Calculated properties

formula & space group & case & functional & remark & result \\
\hline
GaAl₅N₆ & P31m & ε_[0001] = -4.5%, uniaxial & DFT (LDA) & - & strain energy per atom 21.36 meV atom⁻¹; uniaxial stress (tension positive) -13.81 GPa \\
YSc5N6 & Pmmm & -1% biaxial strain in the (001) plane & DFT-r2SCAN & - & strain energy per atom 3.807 meV atom⁻¹; half-trace of the in-plane stress tensor (compression negative) -4.801 GPa \\
In₅As₄Sb & I-4m2 & shear strain of +1.5% between the [100] and [001] directions & MACE-MPA-0+D3(BJ) (machine-learned potential) & - & strain energy per atom 0.608 meV atom⁻¹; tangential stress 0.435 GPa \\
Al₂GaInAsSb₃ & Pm & ε_[010] = -2%, uniaxial & DFT-PBEsol & - & strain energy per atom 2.743 meV atom⁻¹; uniaxial stress (tension positive) -1.516 GPa \\
SrCaZrTiO6 & P4/n & +2.4% uniaxial strain along [110] & PET-OMat-S (machine-learned potential) & - & strain energy per atom 5.110 meV atom⁻¹; uniaxial stress (tension positive) 5.209 GPa \\
SnMgAs₂ & R3m & ε_[11-20] = +1.5%, uniaxial & DFT-PBE & - & strain energy per atom 1.276 meV atom⁻¹; uniaxial stress (tension positive) 0.758 GPa \\
MoZrS₄ & P-6m2 & ε_[0001] = +0.8%, uniaxial & GFN1-xTB (tight binding) & doubtful: it relaxed to a cell whose proportions differ from the given one's by over 8% & strain energy per atom 0.234 meV atom⁻¹; uniaxial stress (tension positive) 0.542 GPa \\
Ge₃Si₅ & P3m1 & -1.5% biaxial strain parallel to (0001), zero out-of-plane strain & Tersoff (force field) & - & strain energy per atom 6.770 meV atom⁻¹; half-trace of the in-plane stress tensor (compression negative) -3.576 GPa \\
InAgBr₂ & P-3m1 & biaxial ε∥ = +3%, (0001) plane & MACE-MPA-0 (machine-learned potential) & - & strain energy per atom 3.964 meV atom⁻¹; half-trace of the in-plane stress tensor (compression negative) 0.647 GPa \\
Ti₃HfO₈ & C222 & ε_[100] = +0.75%, uniaxial & GFN1-xTB (tight binding) & - & strain energy per atom 0.302 meV atom⁻¹; uniaxial stress (tension positive) 1.205 GPa \\
SnGe₃S₄ & Pm & ε_[100] = +1%, uniaxial & DFT-PBEsol & - & strain energy per atom 0.263 meV atom⁻¹; uniaxial stress (tension positive) 0.424 GPa \\
MoW₆ & Fmmm & +1.5% [010] uniaxial strain, lateral dimensions fixed & PET-OMat-S (machine-learned potential) & - & strain energy per atom 5.100 meV atom⁻¹; uniaxial stress (tension positive) 6.670 GPa \\
NiCoSi₄ & P4/mmm & biaxial ε∥ = -3%, (001) plane & GFN1-xTB (tight binding) & - & strain energy per atom 7.526 meV atom⁻¹; half-trace of the in-plane stress tensor (compression negative) -1.465 GPa \\
SnNCl & P3m1 & -3% uniaxial strain along [1-100], other dimensions held & PET-OMAD-S+D3(BJ) (machine-learned potential) & - & strain energy per atom 10.13 meV atom⁻¹; uniaxial stress (tension positive) -6.403 GPa \\
CdHgS2 & P3m1 & +0.75% biaxial strain in the (0001) plane & PET-OMAD-S (machine-learned potential) & - & strain energy per atom 0.813 meV atom⁻¹; half-trace of the in-plane stress tensor (compression negative) 0.692 GPa \\
GeSSe & - & two-dimensional (2D) nanosheet, in-plane strain: +4%, biaxial & SevenNet-l3i5 (machine-learned potential) & - & strain energy per atom 29.95 meV atom⁻¹; average in-plane stress σ2D (+ tensile, − compressive) 2.980 N/m \\